Calculated properties

At the r2SCAN+rVV10 level, the reaction Al(CH3)3(g) → Al(CH3)2* + CH3* (dissociative adsorption; Al(CH3)2 goes to the C atom and CH3 to the Si atom) at an atom of a step's edge and a top atom bonded to it (bare C and bare Si) on H-covered 4H-SiC(0001) with bilayer steps, apart from the reacting sites (2.62 nm² surface cell) (remark: this method missed its lab check on barriers; a lower path may exist; no saddle was found) shows an activation barrier (from the start of the path) of 0.00 eV.
At the PBE0-D3(BJ) level, gaseous Cu(NH2) shows a dipole moment of 2.77 D, a HOMO energy of -6.17 eV, a theoretical HOMO-LUMO gap of 3.97 eV, a zero-point energy of 63.6 kJ/mol, a standard entropy at 298 K of 250 J/(mol K) and a harmonic wavenumber of the strongest infrared band of 666 cm-1.
At the optB88-vdW//rev-vdW-DF2 level, the reaction Ti(Cp)* + H* → Ti* + CpH* on Si-terminated C49-TiSi2(021) (axes a < c < b) (remark: this method puts whole depositions too far uphill) shows a reaction energy (each species adsorbed separately) of 1.91 eV.
According to DD-r2SCAN, the O self-interstitial (O_{i}) in monoclinic HfO2 (space group P2_1/c) (N↑ − N↓ equivalent to 0 μB at q = +2 and 1 μB at q = +1) (remark: a lower electronic state was found; such values missed their lab check) has a relaxation energy (charge +2, from the geometry of charge +1) of 1.74 eV, a Huang Rhys factor (charge +2, from the geometry of charge +1) of 32, an effective phonon energy (charge +2, along the +2/+1 configuration coordinate) of 51 meV, a relaxation energy (charge +1, from the geometry of charge +2) of 4.11 eV, a Huang Rhys factor (charge +1, from the geometry of charge +2) of 140 and an effective phonon energy (charge +1, along the +2/+1 configuration coordinate) of 27 meV.
At the CCSD(T)//ωB97X-D3(BJ) level, the reaction TaCl2Br(g) + e⁻ → TaCl2(g) + Br⁻(g) (remark: not checked against measurements; a ground state's spin is unsure) shows a thermochemical threshold energy at 0 K of 0.72 eV.
At the LAK on r2SCAN geometries level, an O atom (bonded to 2 In and 1 Ga; 3.20 Å from the defect) at an O vacancy (charge +2; the missing O was bonded to 2 In and 1 Ga; nearest metals In at 2.3 Å, Ga at 2.4 Å, In at 2.4 Å, In at 2.7 Å and Ga at 3.5 Å) in a-InGaZnO (In:Ga:Zn = 2:1:1) (remark: such values missed their lab check; a learned potential made the glass; includes a lasting rearrangement of the glass) shows a quadrupole coupling C_Q of ¹⁷O of 5.50 MHz.
According to harmonic transition-state theory on RPBE//rev-vdW-DF2, the reaction Mo(C6H6)2* → Mo(cyclo[CCHCHCHCHCH])(C6H6)* + H* on Mo(110) precovered with 1.1 C6H6 per nm² (surface cell area 1.75 nm²) (remark: any barrier to entering the layer is left out; may be too fast, as any rise to the separated fragments isn't counted) has a log10 of the reaction probability per collision from the gas (300 °C, if the layer doesn't block it) of -10.7.
At the RPBE//rev-vdW-DF2 level, CH3CHCHC(ads) → CH3CCHC(ads) + H(ads) on IrAl(110) with mixed Al/Ir termination (remark: not checked against measurements) shows a reaction energy (each species adsorbed separately) of -0.07 eV.
According to CCSD(T)//ωB97X-D3(BJ), the gas-phase dissociative electron attachment e⁻ + AlMe2(SMe) → AlMe(SMe)⁻ + CH3 (remark: not checked against measurements) has a thermochemical threshold energy at 0 K of 2.03 eV.
According to harmonic transition-state theory on rev-vdW-DF2, the reaction AlCpCl2* → AlCpCl* + Cl* on Al-terminated RuAl(100) (remark: this method missed its lab check on barriers) has a log10 of the forward rate constant in s⁻¹ (200 °C) of 8.2, a log10 of the forward rate constant in s⁻¹ (300 °C) of 9.0, a log10 of the forward rate constant in s⁻¹ (400 °C) of 9.6, a log10 of the backward rate constant in s⁻¹ (300 °C, per site at unit coverages) of 12.3 and a log10 of the reaction probability per collision from the gas (300 °C) of 0.0.
At the r²SCAN level, an additional O atom in a-TiSi (energetically preferred site, mean of the cells) (remark: a most stable site has a host atom moved to another place, and a lower one may have been missed; a learned potential made the glass) shows a distance from O to the nearest host atom of 1.96 Å and a coordination number of O of 4.3.
At the transition-state theory on optB88-vdW//r2SCAN+rVV10 level, bis(cyclopentadienyl)dihydridomolybdenum adsorbed on a full inhibitor layer of acetic acid (bound by AcOH → C2H3O2* + ½ H2; 5.6 per nm²), less one molecule per cell, on bare TiN(100) (1.78 nm² cell, gas at 10 Pa) (remark: not checked against measurements; with estimated vibrations) shows a log10 of the equilibrium fractional coverage by the intact molecule, ignoring reactions (250 °C) of -1.3.
At the harmonic transition-state theory on r2SCAN+rVV10//rev-vdW-DF2 level, SiHCl2* → SiHCl* + Cl* on the Si-terminated Mo3Si(110) surface (remark: the same calculation in rev-vdW-DF2 missed its lab check on barriers) shows a log10 of the forward rate constant in s⁻¹ (200 °C) of 10.6, a log10 of the forward rate constant in s⁻¹ (300 °C) of 10.9, a log10 of the forward rate constant in s⁻¹ (400 °C) of 11.2 and a log10 of the backward rate constant in s⁻¹ (300 °C, per site at unit coverages) of 10.3.
At the RPBE//r2SCAN+rVV10 level, the reaction Mo(PhEt)2 → C16H19Mo* + H* (by C-H scission; Mo(PhEt)2 = bis(ethylbenzene)molybdenum) on bare Ru(0001) slab (1.01 nm² supercell) (remark: r2SCAN+rVV10 missed its lab check on barriers; crowded by its periodic images; the adsorbed molecule has a nearly broken bond) shows an activation barrier (from the adsorbed state) of -0.02 eV.
At the r²SCAN level, Si substituting for Ni at the coincidence interface of NiAl(110) with bcc Ta(110) (A = 0.70 nm² per solute, coincidence lattice of 2:3 surface meshes, azimuthal rotation 0°, Ta strained by 0.1% and 0.1%) (remark: this method missed its lab check; an idealized interface, with no sites tried inside the Ta; a lower, rearranged form isn't counted; the conductor would break within itself first) shows a Rice-Wang change in the work of separation per solute atom (negative if embrittling) (solute on the NiAl fracture surface) of -0.17 eV and a change in the work of separation per area (solute on the NiAl fracture surface) of -0.04 J/m².
At the PBEsol ΔSCF on r2SCAN+rVV10 geometries level, a C atom (in C7H20NSi, which has no bond to the surface; bonded to 2 H, N and C; one of 2 alike) of reacted SiMe3(NEt2) (turned into C7H20NSi (with H from the slab, with no bond to the surface)) on amorphous SiO2 with 4.1 OH per nm² (coverage 0.69 per nm²) (remark: not checked against measurements; one small patch, and a learned potential made the glass; the surface is metastable, as it has a lower form; other products may be lower) shows a core-level C 1s binding-energy shift (relative to C bonded to 2 H, N and C in gaseous SiMe3(NEt2)) of 0.86 eV.